Calculated properties

When free holes in antiperovskite Ho<sub>3</sub>AlC is calculated with HSE06, the Seebeck coefficient (1e+18 cm⁻³ doping, 600 K) is -31 μV/K, the Seebeck coefficient (1e+19 cm⁻³ doping, 600 K) is -30 μV/K, the Seebeck coefficient (1e+20 cm⁻³ doping, 600 K) is -11 μV/K and the Seebeck coefficient (1e+21 cm⁻³ doping, 600 K) is 72 μV/K. When electron carriers in ilmenite-type magnesium metasilicate is calculated with HSE06 + SOC, the Seebeck coefficient (1e+18 cm⁻³ doping, 600 K) is -465 μV/K, the Seebeck coefficient (1e+19 cm⁻³ doping, 600 K) is -270 μV/K and the Seebeck coefficient (1e+20 cm⁻³ doping, 600 K) is -104 μV/K. We ran r2SCAN + SOC on electrons in Ru2SeS3 (space group P21) (remark: The undoped crystal's own electrons and holes change the coefficient by 10 μV/K or more up to 10¹⁹ per cm³ at 900 K, and the second set's often at heavier doping and lower temperature too. Those values hang on the gap, and on giving electrons and holes the same relaxation time. r2SCAN usually makes a gap too narrow. HSE06 gives these bands a gap of 1.45 eV) and found that its Seebeck coefficient (1e+18 cm⁻³ doping, 600 K) is -446 μV/K, its Seebeck coefficient (1e+19 cm⁻³ doping, 600 K) is -261 μV/K and its Seebeck coefficient (1e+20 cm⁻³ doping, 600 K) is -99 μV/K. When holes in ZnMoN2 (space group P63mc) is calculated with r2SCAN + SOC (remark: The undoped crystal's own electrons and holes change the coefficient by 10 μV/K or more up to 10¹⁹ per cm³ at 300 K, up to 10²⁰ at 600 K and up to 10²⁰ at 900 K, and the second set's often at heavier doping and lower temperature too. Those values, of which some even have their sign reversed, hang on the gap, and on giving electrons and holes the same relaxation time. r2SCAN usually makes a gap too narrow. HSE06 gives these bands a gap of 0.53 eV), the Seebeck coefficient (1e+18 cm⁻³ doping, 600 K) is -93 μV/K, the Seebeck coefficient (1e+19 cm⁻³ doping, 600 K) is -60 μV/K and the Seebeck coefficient (1e+20 cm⁻³ doping, 600 K) is 108 μV/K. We ran HSE06 + SOC on free holes in indium vanadate (space group Cmcm) and found that its Seebeck coefficient (1e+18 cm⁻³ doping, 600 K) is 750 μV/K, its Seebeck coefficient (1e+19 cm⁻³ doping, 600 K) is 553 μV/K, its Seebeck coefficient (1e+20 cm⁻³ doping, 600 K) is 361 μV/K and its Seebeck coefficient (1e+21 cm⁻³ doping, 600 K) is 200 μV/K. When electrons in Na2PdH4 (space group I4/mmm) is calculated with r2SCAN + SOC, the Seebeck coefficient (1e+18 cm⁻³ doping, 600 K) is -558 μV/K, the Seebeck coefficient (1e+19 cm⁻³ doping, 600 K) is -362 μV/K, the Seebeck coefficient (1e+20 cm⁻³ doping, 600 K) is -182 μV/K and the Seebeck coefficient (1e+21 cm⁻³ doping, 600 K) is -61 μV/K. We ran r2SCAN + SOC on electron carriers in lithium tetrabromogallate (space group P2<sub>1</sub>/c) and found that its Seebeck coefficient (1e+18 cm⁻³ doping, 600 K) is -537 μV/K, its Seebeck coefficient (1e+19 cm⁻³ doping, 600 K) is -341 μV/K, its Seebeck coefficient (1e+20 cm⁻³ doping, 600 K) is -167 μV/K and its Seebeck coefficient (1e+21 cm⁻³ doping, 600 K) is -78 μV/K. When free holes in ordered GeSe<sub>0.2</sub>S<sub>0.8</sub> (space group C2/m) is calculated with r2SCAN + SOC (remark: The undoped crystal's own electrons and holes change the coefficient by 10 μV/K or more up to 10¹⁸ per cm³ at 300 K, up to 10¹⁹ at 600 K and up to 10¹⁹ at 900 K, and the second set's often at heavier doping and lower temperature too. Those values hang on the gap, and on giving electrons and holes the same relaxation time. r2SCAN usually makes a gap too narrow. HSE06 gives these bands a gap of 0.14 eV), the Seebeck coefficient (1e+18 cm⁻³ doping, 600 K) is 52 μV/K, the Seebeck coefficient (1e+19 cm⁻³ doping, 600 K) is 105 μV/K and the Seebeck coefficient (1e+20 cm⁻³ doping, 600 K) is 78 μV/K. When free holes in CdIn<sub>4</sub>P<sub>4</sub>Se (space group R3m) is calculated with HSE06 + SOC, the Seebeck coefficient (1e+18 cm⁻³ doping, 600 K) is 574 μV/K, the Seebeck coefficient (1e+19 cm⁻³ doping, 600 K) is 379 μV/K, the Seebeck coefficient (1e+20 cm⁻³ doping, 600 K) is 202 μV/K and the Seebeck coefficient (1e+21 cm⁻³ doping, 600 K) is 74 μV/K. We ran HSE06 + SOC on electrons in K2SnCl6 (space group P21/c) and found that its Seebeck coefficient (1e+18 cm⁻³ doping, 600 K) is -528 μV/K, its Seebeck coefficient (1e+19 cm⁻³ doping, 600 K) is -332 μV/K, its Seebeck coefficient (1e+20 cm⁻³ doping, 600 K) is -153 μV/K and its Seebeck coefficient (1e+21 cm⁻³ doping, 600 K) is -35 μV/K. When electron carriers in thallium(I) arsenate (space group P6<sub>3</sub>) is calculated with r2SCAN + SOC, the Seebeck coefficient (1e+18 cm⁻³ doping, 600 K) is -638 μV/K, the Seebeck coefficient (1e+19 cm⁻³ doping, 600 K) is -443 μV/K, the Seebeck coefficient (1e+20 cm⁻³ doping, 600 K) is -267 μV/K and the Seebeck coefficient (1e+21 cm⁻³ doping, 600 K) is -112 μV/K. We ran HSE06 + SOC on free holes in Sr<sub>2</sub>GeN<sub>2</sub> (space group Cmce) and found that its Seebeck coefficient (1e+18 cm⁻³ doping, 600 K) is -12 μV/K, its Seebeck coefficient (1e+19 cm⁻³ doping, 600 K) is -1 μV/K, its Seebeck coefficient (1e+20 cm⁻³ doping, 600 K) is 70 μV/K and its Seebeck coefficient (1e+21 cm⁻³ doping, 600 K) is 40 μV/K. When holes in La4Ti3O12 (space group R-3) is calculated with HSE06 + SOC, the Seebeck coefficient (1e+18 cm⁻³ doping, 600 K) is 777 μV/K, the Seebeck coefficient (1e+19 cm⁻³ doping, 600 K) is 578 μV/K, the Seebeck coefficient (1e+20 cm⁻³ doping, 600 K) is 381 μV/K and the Seebeck coefficient (1e+21 cm⁻³ doping, 600 K) is 189 μV/K. We ran r2SCAN + SOC on electron carriers in KLi<sub>2</sub>BO<sub>3</sub> (space group Pnma) and found that its Seebeck coefficient (1e+18 cm⁻³ doping, 600 K) is -513 μV/K, its Seebeck coefficient (1e+19 cm⁻³ doping, 600 K) is -317 μV/K and its Seebeck coefficient (1e+20 cm⁻³ doping, 600 K) is -138 μV/K. We ran HSE06 + SOC on holes in Ba6HfO8 (space group Fm-3m) and found that its Seebeck coefficient (1e+18 cm⁻³ doping, 600 K) is 776 μV/K, its Seebeck coefficient (1e+19 cm⁻³ doping, 600 K) is 578 μV/K, its Seebeck coefficient (1e+20 cm⁻³ doping, 600 K) is 382 μV/K and its Seebeck coefficient (1e+21 cm⁻³ doping, 600 K) is 196 μV/K. When electron carriers in RbSc(SO<sub>4</sub>)<sub>2</sub> (space group P-3m1) is calculated with r2SCAN + SOC, the Seebeck coefficient (1e+18 cm⁻³ doping, 600 K) is -661 μV/K, the Seebeck coefficient (1e+19 cm⁻³ doping, 600 K) is -463 μV/K, the Seebeck coefficient (1e+20 cm⁻³ doping, 600 K) is -268 μV/K and the Seebeck coefficient (1e+21 cm⁻³ doping, 600 K) is -109 μV/K. We ran HSE06 + SOC on electrons in CsVO3 (space group Pbcm) (remark: The electrons are so heavy that they may hop rather than move in bands, which the calculation assumes) and found that its Seebeck coefficient (1e+18 cm⁻³ doping, 600 K) is -812 μV/K, its Seebeck coefficient (1e+19 cm⁻³ doping, 600 K) is -614 μV/K, its Seebeck coefficient (1e+20 cm⁻³ doping, 600 K) is -415 μV/K and its Seebeck coefficient (1e+21 cm⁻³ doping, 600 K) is -215 μV/K. When electrons in YMgIn (space group P-62m) is calculated with HSE06 + SOC, the Seebeck coefficient (1e+18 cm⁻³ doping, 600 K) is -19 μV/K, the Seebeck coefficient (1e+19 cm⁻³ doping, 600 K) is -19 μV/K, the Seebeck coefficient (1e+20 cm⁻³ doping, 600 K) is -21 μV/K and the Seebeck coefficient (1e+21 cm⁻³ doping, 600 K) is -31 μV/K. We ran r2SCAN + SOC on free holes in Zr<sub>2</sub>Pd<sub>2</sub>InSb (space group I-42d) (remark: The undoped crystal's own electrons and holes change the coefficient by 10 μV/K or more up to 10¹⁹ per cm³ at 600 K and up to 10²⁰ at 900 K, and the second set's often at heavier doping and lower temperature too. Those values, of which some even have their sign reversed, hang on the gap, and on giving electrons and holes the same relaxation time. HSE06 gives these bands a gap of 0.63 eV) and found that its Seebeck coefficient (1e+18 cm⁻³ doping, 600 K) is 41 μV/K, its Seebeck coefficient (1e+19 cm⁻³ doping, 600 K) is 478 μV/K, its Seebeck coefficient (1e+20 cm⁻³ doping, 600 K) is 318 μV/K and its Seebeck coefficient (1e+21 cm⁻³ doping, 600 K) is 143 μV/K. When free holes in aluminium phosphate (space group P6<sub>2</sub>22) is calculated with r2SCAN + SOC (remark: The holes are so heavy that they may hop rather than move in bands, which the calculation assumes), the Seebeck coefficient (1e+18 cm⁻³ doping, 600 K) is 851 μV/K, the Seebeck coefficient (1e+19 cm⁻³ doping, 600 K) is 653 μV/K, the Seebeck coefficient (1e+20 cm⁻³ doping, 600 K) is 454 μV/K and the Seebeck coefficient (1e+21 cm⁻³ doping, 600 K) is 256 μV/K. When free holes in AgCuIn<sub>2</sub>Se<sub>4</sub> (space group I-4) is calculated with r2SCAN + SOC (remark: The undoped crystal's own electrons and holes change the coefficient by 10 μV/K or more up to 10¹⁸ per cm³ at 300 K, up to 10¹⁹ at 600 K and up to 10²⁰ at 900 K, and the second set's often at heavier doping and lower temperature too. Those values, of which some even have their sign reversed, hang on the gap, and on giving electrons and holes the same relaxation time. r2SCAN usually makes a gap too narrow. HSE06 gives these bands a gap of 0.77 eV), the Seebeck coefficient (1e+18 cm⁻³ doping, 600 K) is -92 μV/K, the Seebeck coefficient (1e+19 cm⁻³ doping, 600 K) is 133 μV/K, the Seebeck coefficient (1e+20 cm⁻³ doping, 600 K) is 268 μV/K and the Seebeck coefficient (1e+21 cm⁻³ doping, 600 K) is 124 μV/K. We ran r2SCAN + SOC on free holes in YSnF<sub>7</sub> (space group P2<sub>1</sub>/c) (remark: The holes are so heavy that they may hop rather than move in bands, which the calculation assumes) and found that its Seebeck coefficient (1e+18 cm⁻³ doping, 600 K) is 832 μV/K, its Seebeck coefficient (1e+19 cm⁻³ doping, 600 K) is 634 μV/K, its Seebeck coefficient (1e+20 cm⁻³ doping, 600 K) is 436 μV/K and its Seebeck coefficient (1e+21 cm⁻³ doping, 600 K) is 237 μV/K. When electrons in LaY2N3 (space group C2/m) is calculated with HSE06 + SOC, the Seebeck coefficient (1e+18 cm⁻³ doping, 600 K) is -538 μV/K, the Seebeck coefficient (1e+19 cm⁻³ doping, 600 K) is -342 μV/K, the Seebeck coefficient (1e+20 cm⁻³ doping, 600 K) is -160 μV/K and the Seebeck coefficient (1e+21 cm⁻³ doping, 600 K) is -44 μV/K. When electron carriers in Rb<sub>3</sub>ZnH<sub>5</sub> (space group I4/mcm) is calculated with HSE06 + SOC, the Seebeck coefficient (1e+18 cm⁻³ doping, 600 K) is -648 μV/K, the Seebeck coefficient (1e+19 cm⁻³ doping, 600 K) is -451 μV/K, the Seebeck coefficient (1e+20 cm⁻³ doping, 600 K) is -258 μV/K and the Seebeck coefficient (1e+21 cm⁻³ doping, 600 K) is -97 μV/K. We ran HSE06 + SOC on holes in rock-salt YN (space group Fm-3m) and found that its Seebeck coefficient (1e+18 cm⁻³ doping, 600 K) is 609 μV/K, its Seebeck coefficient (1e+19 cm⁻³ doping, 600 K) is 412 μV/K, its Seebeck coefficient (1e+20 cm⁻³ doping, 600 K) is 226 μV/K and its Seebeck coefficient (1e+21 cm⁻³ doping, 600 K) is 87 μV/K. When holes in C4H5ON2I (space group P-1) is calculated with HSE06 + SOC, the Seebeck coefficient (1e+18 cm⁻³ doping, 600 K) is 719 μV/K, the Seebeck coefficient (1e+19 cm⁻³ doping, 600 K) is 521 μV/K, the Seebeck coefficient (1e+20 cm⁻³ doping, 600 K) is 323 μV/K and the Seebeck coefficient (1e+21 cm⁻³ doping, 600 K) is 131 μV/K. When holes in Au3ScO6 (space group P-1) is calculated with r2SCAN + SOC (remark: The undoped crystal's own electrons and holes change the coefficient by 10 μV/K or more up to 10¹⁸ per cm³ at 900 K, and the second set's often at heavier doping and lower temperature too. Those values hang on the gap, and on giving electrons and holes the same relaxation time. r2SCAN usually makes a gap too narrow. HSE06 gives these bands a gap of 2.52 eV), the Seebeck coefficient (1e+18 cm⁻³ doping, 600 K) is 722 μV/K, the Seebeck coefficient (1e+19 cm⁻³ doping, 600 K) is 524 μV/K, the Seebeck coefficient (1e+20 cm⁻³ doping, 600 K) is 330 μV/K and the Seebeck coefficient (1e+21 cm⁻³ doping, 600 K) is 162 μV/K. When electron carriers in ZnSeO<sub>3</sub>·H<sub>2</sub>O (space group P2<sub>1</sub>/c) is calculated with r2SCAN + SOC, the Seebeck coefficient (1e+18 cm⁻³ doping, 600 K) is -797 μV/K, the Seebeck coefficient (1e+19 cm⁻³ doping, 600 K) is -599 μV/K, the Seebeck coefficient (1e+20 cm⁻³ doping, 600 K) is -401 μV/K and the Seebeck coefficient (1e+21 cm⁻³ doping, 600 K) is -204 μV/K. When free holes in ordered Mg<sub>0.75</sub>Hg<sub>0.25</sub>Se (space group P-43m) is calculated with r2SCAN + SOC, the Seebeck coefficient (1e+18 cm⁻³ doping, 600 K) is 694 μV/K, the Seebeck coefficient (1e+19 cm⁻³ doping, 600 K) is 496 μV/K, the Seebeck coefficient (1e+20 cm⁻³ doping, 600 K) is 302 μV/K and the Seebeck coefficient (1e+21 cm⁻³ doping, 600 K) is 140 μV/K. When free holes in beta-disodium disulfide (space group P6<sub>3</sub>/mmc) is calculated with r2SCAN + SOC, the Seebeck coefficient (1e+18 cm⁻³ doping, 600 K) is 771 μV/K, the Seebeck coefficient (1e+19 cm⁻³ doping, 600 K) is 573 μV/K, the Seebeck coefficient (1e+20 cm⁻³ doping, 600 K) is 376 μV/K and the Seebeck coefficient (1e+21 cm⁻³ doping, 600 K) is 187 μV/K. When free holes in FeSi-type rhodium germanide is calculated with HSE06 + SOC, the Seebeck coefficient (1e+18 cm⁻³ doping, 600 K) is 31 μV/K, the Seebeck coefficient (1e+19 cm⁻³ doping, 600 K) is 32 μV/K, the Seebeck coefficient (1e+20 cm⁻³ doping, 600 K) is 36 μV/K and the Seebeck coefficient (1e+21 cm⁻³ doping, 600 K) is 60 μV/K. When electron carriers in half-Heusler ScPdSb is calculated with HSE06 + SOC, the Seebeck coefficient (1e+18 cm⁻³ doping, 600 K) is -30 μV/K, the Seebeck coefficient (1e+19 cm⁻³ doping, 600 K) is -415 μV/K, the Seebeck coefficient (1e+20 cm⁻³ doping, 600 K) is -285 μV/K and the Seebeck coefficient (1e+21 cm⁻³ doping, 600 K) is -107 μV/K.